Simulation summary

We ran r²SCAN on monoclinic CuHgSiPS2 (20-1) [C2/m] and found that its E_surf is 0.11 J/m^2. When monoclinic La4Au9Ga24 (11-1) [C2/m] is calculated with PBEsol, the E_surf is 0.85 J/m^2. We ran r2SCAN+rVV10 on tetragonal ordered MgTe0.75Se0.25 (114) [I-42m] and found that its E_surf is 0.67 J/m^2. We ran r²SCAN on monoclinic Sn6As4OS (11-1) [Cm] and found that its E_surf is 0.32 J/m^2. When the (010) surface of Fe3Pd5 [Cmmm] is calculated with r²SCAN, the E_surf is 1.85 J/m^2. We ran r²SCAN on trigonal Nd6Mg3GeSe14 (02-21) [P3] and found that its E_surf is 0.60 J/m^2. When monoclinic Sr2Zr5N8 (111) [C2/m] is calculated with r²SCAN, the E_surf is 1.13 J/m^2. We ran r²SCAN on orthorhombic Ca5Pd24Ag3 (001) [Cmm2] and found that its E_surf is 1.41 J/m^2. We ran r2SCAN+rVV10 on tetragonal ordered HfPtSn0.5Ge0.5 (101) [P-4m2] and found that its E_surf is 2.01 J/m^2. When the (103) surface of chalcopyrite MgSiP2 [I-42d] is calculated with r²SCAN, the E_surf is 1.03 J/m^2. We ran r2SCAN+rVV10 on the (0001) face of trigonal MgGa2O4 (magnesium gallate) [P-3m1] and found that its E_surf is 0.28 J/m^2. When the (010) surface of GaSi3C3N [Pm] is calculated with r²SCAN, the E_surf is 2.69 J/m^2. When the (100) face of tetragonal NiFe2O4 (nickel ferrite) [I-42d] is calculated with r²SCAN, the E_surf is 1.44 J/m^2. When orthorhombic Zn2GaSbN4 (230) [Pmn21] is calculated with r²SCAN, the E_surf is 1.33 J/m^2. We ran PBEsol on orthorhombic Ba2Cu2Ga (100) [Immm] and found that its E_surf is 0.50 J/m^2. We ran r²SCAN on the (20-23) surface of YZrRe4 [P63mc] and found that its E_surf is 2.80 J/m^2. When orthorhombic ZrNiB2 (151) [Cmcm] (NSP calculation) is calculated with r²SCAN, the E_surf is 2.71 J/m^2. We ran r²SCAN on rhombohedral Ba6Ti3Te2O18 (0001) [R-3m] and found that its E_surf is 0.52 J/m^2. We ran r²SCAN on cubic Cu12Si (100) [Im-3] and found that its E_surf is 1.62 J/m^2. We ran r2SCAN+rVV10 on tetragonal MgInGaTe4 (103) [I-4] and found that its E_surf is 0.53 J/m^2. When the (20-3) surface of Ti4TaW5N10 [Cm] is calculated with r²SCAN, the E_surf is 2.86 J/m^2. When monoclinic Ga2GeO5 (31-1) [C2/c] is calculated with r²SCAN, the E_surf is 1.38 J/m^2. When orthorhombic CaLaAlSi (001) [Amm2] is calculated with PBEsol, the E_surf is 0.62 J/m^2. We ran r²SCAN on rhombohedral AlRuO3 (10-11) [R32] and found that its E_surf is 2.13 J/m^2.